{"formula": "AlB3N3As", "sg": "R3m", "xc": "optB88-vdW", "volume [Å3/atom]": 9}